DFT results

Hg2STe (space group P3m1), on the lattice of Cd2STe
functional: PET-OMat-S+D3(BJ) (machine-learned potential)
elastic stiffness c44: 5.69 GPa
isotropic Poisson ratio (VRH): 0.422
longitudinal wave speed cL in a polycrystal: 2.802 km/s
polycrystalline shear wave velocity: 1.028 km/s
Debye temperature from elastic wave velocities: 112.1 K

ordered NiSi0.125Ge0.875 (space group Pm, monoclinic)
functional: GGA-PBEsol
minimum first-shell coordination distance d_min of Ni: 2.266 Å
longest Ni–neighbour distance in the first coordination sphere: 2.846 Å